| Formula | Space group | Case | Functional | Remark | Result |
|---|---|---|---|---|---|
| ZnGaInO4 | P2/m, no. 10 | Li_Zn–Va_Zn complex, an ordered alloy | hybrid DFT (HSE06) | the host may rearrange around Li_Zn–v_Zn(0); the host may rearrange around v_Zn(+1); a lower state of v_Zn(+1) may be missing | binding energy (positive if they attract) (Fermi level at the valence band's top) -0.08 eV |
| cubic GaP | - | N_P–Va_P complex | DFT (r2SCAN) | N_P–v_P(-3) can rearrange into a lower defect; N_P–v_P can rearrange into a lower defect; v_P(-3) can rearrange into a lower defect; v_P can rearrange into a lower defect; a lower state of v_P(-3) may be missing | binding energy (positive if they attract) (N_P(0) + v_P(-3) → N_P–v_P(-3)) 0.38 eV |
| baddeleyite (ZrO2) | - | Si_Zr–Y_Zr complex | hybrid DFT (HSE06) | - | binding energy (positive if they attract) (Si_Zr(+1) + Y_Zr(-1) → Si_Zr–Y_Zr(0)) 0.52 eV; binding energy (positive if they attract) (Si_Zr(0) + Y_Zr(-1) → Si_Zr–Y_Zr(-1)) 0.45 eV |
| CaF2 | Fm-3m, no. 225 | La_Ca–F_i complex | hybrid DFT (HSE06) | the host may rearrange around La_Ca–F_i(-2); the host may rearrange around La_Ca(-2); some electrons of La_Ca(-2) may be the host's own; a lower state of La_Ca(-2) may be missing | binding energy (positive if they attract) (Fermi level at the conduction band's bottom) -0.26 eV |
| CuAu-I ordered GaInAs2 | - | Te_As–Va_Ga complex, an ordered alloy | DFT (r2SCAN) | v_Ga can rearrange into a lower defect | binding energy (positive if they attract) (Te_As(+1) + v_Ga(-2) → Te_As–v_Ga(-1)) 1.07 eV; binding energy (positive if they attract) (Te_As(+1) + v_Ga(-3) → Te_As–v_Ga(-2)) 1.25 eV |
| baddeleyite-type HfO2 | - | C_O–W_Hf complex | PBE0 | the host may rearrange around C_O–W_Hf(+4); C_O–W_Hf can rearrange into a lower defect | binding energy (positive if they attract) (C_O(+3) + W_Hf(+1) → C_O–W_Hf(+4)) 0.45 eV |
| zinc-blende GaAs | F-43m | Be on Ga's site next to Te on As's site | hybrid DFT (HSE06) | - | binding energy (positive if they attract) (Fermi level at the valence band's top) 0.48 eV; binding energy (positive if they attract) (Fermi level at mid-gap) 0.48 eV; binding energy (positive if they attract) (Fermi level at the conduction band's bottom) 0.48 eV; binding energy (positive if they attract) (between neutral defects) 1.83 eV |
| diamond-cubic Ge | Fd-3m, no. 227 | B_Ge–P_Ge complex | hybrid DFT (HSE06) | - | binding energy (positive if they attract) (B_Ge(-1) + P_Ge(+1) → B_Ge–P_Ge(0)) 0.20 eV |
| 4H-SiC | - | C_Si–H_i complex | hybrid DFT (HSE06) | - | binding energy (positive if they attract) (C_Si(0) + H_i(+1) → C_Si–H_i(+1)) 1.47 eV; binding energy (positive if they attract) (C_Si(0) + H_i(0) → C_Si–H_i(0)) 2.31 eV; binding energy (positive if they attract) (C_Si(0) + H_i(-1) → C_Si–H_i(-1)) 0.89 eV |
| HfSiO4 | I41/amd | Si on Hf's site next to a vacancy of Hf | hybrid DFT (HSE06) | the host may rearrange around Si_Hf–v_Hf(+1); the host may rearrange around v_Hf(+1) | binding energy (positive if they attract) (Si_Hf(0) + v_Hf(+1) → Si_Hf–v_Hf(+1)) 1.93 eV |
| bixbyite In2O3 | Ia-3, no. 206 | F_O–Zn_In complex | DFT (r2SCAN) | - | binding energy (positive if they attract) (F_O(+1) + Zn_In(0) → F_O–Zn_In(+1)) 0.42 eV; binding energy (positive if they attract) (F_O(+1) + Zn_In(-1) → F_O–Zn_In(0)) 0.73 eV |
| 2H-MoS2 | P63/mmc | C on S's site next to W on Mo's site | hybrid DFT (HSE06) | - | binding energy (positive if they attract) (Fermi level at the valence band's top) 0.01 eV; binding energy (positive if they attract) (Fermi level at mid-gap) 0.00 eV; binding energy (positive if they attract) (Fermi level at the conduction band's bottom) -0.02 eV; binding energy (positive if they attract) (between neutral defects) 0.01 eV |